Computed values

DFT-r2SCAN run on strontium hafnate (Cmcm), on the lattice of SrPtO3 finished: mean nearest-neighbor separation = 2.130 Å, mean distance d_avg of the 6 nearest atoms from the Hf site = 2.075 Å
rVV10 run on Si2Se3S (P21) finished: bulk modulus B = 19 GPa
DFT-HSE06 run on NaSc2BiO6 (R3), at 8 GPa finished: volume per atom = 12.0 Å³ per atom
MACE-MPA-0 (machine-learned potential) run on Ba3CdO4 (Cmmm) finished: Voigt–Reuss–Hill shear modulus = 25.89 GPa, Young's modulus (Voigt–Reuss–Hill average) = 65.83 GPa, Poisson's ratio νH in the Hill approximation = 0.271, isotropic aggregate VP = 3.695 km/s, polycrystalline transverse sound velocity = 2.070 km/s, Debye temperature from elastic constants = 251.8 K